First-principles data

Ac3Li2Rh7 (space group P6_3/mmc, hexagonal) was studied in r²SCAN, where its theoretical band-gap energy equals 0.00 eV.

Within r²SCAN+rVV10, BiCaCs (space group P4/nmm, tetragonal) is found to have an E_f of -0.93 eV atom⁻¹.

AcCaNi4 (space group F-43m, cubic) was studied in r²SCAN, where its crystal density equals 8.55 g/cm³, its E_compound − E_competing phases equals 50 meV/atom, its cohesive energy per atom equals 4.15 eV atom⁻¹ and its DOS at EF equals 1.01 per eV per atom.

Within r²SCAN, F6IrNa3 (space group P2_1/c, monoclinic) is found to have a total magnetic moment per atom of 0.00 μB/atom.